orthorhombic ordered Sn0.5Ge0.5Se (Pmc21) / MACE-MPA-0 (machine-learned potential) (remark: doubtful: it includes the strain energy of another functional's geometry) / energy relative to the P21/c order: 3.843 meV/atom